DFT results

Crystal, Case, Method, Remark, Base-10 logarithm of the uptake rate on Ru(0001) relative to ZrO₂ at 150 °C, Base-10 logarithm of the uptake rate on Ru(0001) relative to ZrO₂ at 250 °C, Base-10 logarithm of the uptake rate on Ru(0001) relative to ZrO₂ at 350 °C
"bare Ru(0001) versus hydroxylated monoclinic ZrO2(-111), with 4.5 bridging OH per nm²", "initial uptake of bis(2,4-dimethylpentadienyl)ruthenium with no inhibitor, precursor at 10 Pa", transition-state theory on r2SCAN+rVV10 (no better than guessing on published processes), "this method missed its lab check on sticking probabilities; first steps on ideal surfaces, not a film's selectivity; this approach missed its lab check on selectivity; uptake on Ru(0001) may be too high; uptake on ZrO2 may be too high", 9.6, 8.8, 8.2